{"formula": "H5AsCl2", "sg": "Imm2", "xc": "PBEsol+D3", "bulk modulus B [GPa]": 19}
{"formula": "monoclinic Al2SSe2", "sg": "Cc", "case": "at the lattice parameters of Ga2SSe2", "xc": "PET-OMat-S (machine-learned potential)", "bulk modulus B [GPa]": 25}
{"formula": "orthorhombic SrIrPd", "sg": "Imma", "case": "at the lattice parameters of SrIrNi", "xc": "SevenNet-0 (machine-learned potential)", "bulk modulus B [GPa]": 178}
{"formula": "orthorhombic Pt2Ni3CoAl6", "sg": "Amm2", "xc": "PET-OMat-S (machine-learned potential)", "bulk modulus B [GPa]": 168}
{"formula": "Sn2Hg2SeTe3", "sg": "C2/m", "xc": "PET-MAD-S 1.6 (machine-learned potential)", "bulk modulus B [GPa]": 44}
{"formula": "trigonal CaAl2SnO6", "sg": "P-3m1", "xc": "HSE06+D3", "bulk modulus B [GPa]": 174}
{"formula": "monoclinic Ag2NiCu2Al5", "sg": "Cm", "xc": "MACE-MPA-0 (machine-learned potential)", "bulk modulus B [GPa]": 102}
{"formula": "CoMn", "sg": "Pnma", "xc": "PBEsol", "bulk modulus B [GPa]": 310}
{"formula": "cubic Ti7AlN2", "sg": "Fm-3m", "xc": "HSE06", "bulk modulus B [GPa]": 181}
{"formula": "orthorhombic CoPt3", "sg": "Cmmm", "xc": "PBEsol", "bulk modulus B [GPa]": 270}
{"formula": "triclinic YScTl2Se4", "sg": "P1", "xc": "PET-MAD-S 1.6 (machine-learned potential)", "bulk modulus B [GPa]": 42}
{"formula": "monoclinic MgVS2", "sg": "C2/m", "xc": "PBEsol", "bulk modulus B [GPa]": 92}
{"formula": "Hg3ZnS4", "sg": "Amm2", "xc": "SOGGA11", "bulk modulus B [GPa]": 43}
{"formula": "Cd2Pt6Si", "sg": "C2/m", "xc": "PBEsol", "bulk modulus B [GPa]": 188}
{"formula": "rhombohedral AlGa3Sb2As2", "sg": "R3m", "xc": "PBEsol", "bulk modulus B [GPa]": 59}
{"formula": "orthorhombic Ti6Co5Ni", "sg": "Immm", "xc": "MACE-MPA-0 (machine-learned potential)", "bulk modulus B [GPa]": 159}
{"formula": "Hf2Ni2GaBi", "sg": "P-4m2", "xc": "PET-OMat-S+D3(BJ) (machine-learned potential)", "bulk modulus B [GPa]": 125}
{"formula": "rhombohedral NaLuSe2", "sg": "R-3m", "xc": "PET-OMat-S (machine-learned potential)", "bulk modulus B [GPa]": 40}
{"formula": "monoclinic ScZr5", "sg": "Cm", "xc": "SevenNet-0 (machine-learned potential)", "bulk modulus B [GPa]": 81}
{"formula": "monoclinic GaInAl2N4", "sg": "C2/m", "xc": "r2SCAN", "bulk modulus B [GPa]": 237}
{"formula": "tetragonal CoNi3", "sg": "I4/mmm", "xc": "PBEsol", "bulk modulus B [GPa]": 234}
{"formula": "monoclinic LaYRu2CSi2", "sg": "Cm", "xc": "PET-OMat-S (machine-learned potential)", "bulk modulus B [GPa]": 109}
{"formula": "tetragonal CdSc2O4", "sg": "P-42m", "xc": "PBEsol", "bulk modulus B [GPa]": 76}
{"formula": "orthorhombic BaSr2Ag4", "sg": "Immm", "xc": "PET-OMat-S (machine-learned potential)", "bulk modulus B [GPa]": 29}